DFT results

When Ga_{Cu}^0 in Cu1 Ga1 O4 Pd1 [Imma] (periodic cell with 28 atoms) is calculated with r2SCAN (remark: doubtful: the moment doesn't fit the electron count, so bands are partly filled on this k-mesh), the M_tot per cell is 1.886 μ_B and the largest atomic spin magnetic moment is 0.449 μ_B.
When Au substituting for Cd (site 1 of 2) in BeCd3Te4 [I-42m] (1 in 15) is calculated with MS2 (remark: doubtful), the M_tot per cell is 0.287 μ_B and the largest atomic spin magnetic moment is 0.049 μ_B.
When Va_{As}^0 (site 5 of 7) in Al1 As7 Ga5 In1 [R3m] (periodic cell with 42 atoms) is calculated with AM05 (remark: doubtful), the M_tot per cell is 0.001 μ_B and the largest atomic spin magnetic moment is 0.000 μ_B.
We ran LDA+U on Va_{O}^0 (site 2 of 2) in Na5 Np1 O6 [C2/m] (periodic cell with 36 atoms) and found that its M_tot per cell is 2 μ_B and its largest atomic spin magnetic moment is 0.998 μ_B.
We ran PBEsol on Br_{S} (site 1 of 4) in Ge1 In1 S4 Y1 [P21] (1-in-16 replacement) and found that its M_tot per cell is 1 μ_B and its largest atomic spin magnetic moment is 0.187 μ_B.
We ran revTPSS on Pt_{W} in hexagonal tungstia [P6/mmm] (doped with 11.1% platinum) and found that its M_tot per cell is 2 μ_B and its largest atomic spin magnetic moment is 0.529 μ_B.
When Va_{O}^0 (1-fold site) in a sheet of Co1 Mo1 O6 Te1 (periodic cell with 36 atoms) is calculated with PBEsol (remark: not the ground state), the M_tot per cell is 10 μ_B and the largest atomic spin magnetic moment is 2.429 μ_B.
When N_{O} (3-fold site) in Mg1 O8 S2 Sr1 [R-3] (1-in-24 replacement) is calculated with r2SCAN+D3(BJ)-ATM, the M_tot per cell is 1 μ_B and the largest atomic spin magnetic moment is 0.543 μ_B.
We ran HSEsol on Hf substituting for V in V2NbMoS8 [Imm2] (1 in 4) and found that its M_tot per cell is 3.003 μ_B and its largest atomic spin magnetic moment is 1.104 μ_B.
We ran LDA on Be_{Bi} (3-fold site) in laitakarite (Bi4Se3) (1-in-16 replacement) (remark: doubtful) and found that its M_tot per cell is 0.001 μ_B and its largest atomic spin magnetic moment is 0.000 μ_B.
We ran PBEsol on Gd_{Al}^0 in GdAlO3 (gadolinium orthoaluminate) [R-3c] (periodic cell with 40 atoms) and found that its M_tot per cell is 63 μ_B and its largest atomic spin magnetic moment is 6.785 μ_B.
We ran WC on Ru_{Si} in Mg2SiO4 (dimagnesium silicate) [Cmc21] (1-in-6 replacement) and found that its M_tot per cell is 2 μ_B.